{"compound": "tetragonal P42/nmc ZrO2 with Sr substituting 3.12% of the cation sites and charge-compensating vacancies on 1.56% of the O sites", "system": "epitaxially strained to the (001) plane of the polar phase at -2% biaxial strain, in its own lowest-energy orientation, single Zr31SrO63 SQS", "method": "r2SCAN+rVV10", "mean atomic charge of Sr from Bader analysis [e]": 1.59, "mean atomic charge of Zr from Bader analysis [e]": 2.69, "mean atomic charge of O from Bader analysis [e]": -1.35}
{"compound": "Pca2₁ HfO2 with 3.12% Sr on cation sites, compensated by vacancies on 1.56% of O sites", "system": "epitaxially strained to the (111) plane of the polar phase at -2% biaxial strain, in its own lowest-energy orientation, single Hf31SrO63 SQS", "method": "r2SCAN+rVV10", "mean atomic charge of Sr from Bader analysis [e]": 1.58, "mean atomic charge of Hf from Bader analysis [e]": 2.72, "mean atomic charge of O from Bader analysis [e]": -1.36}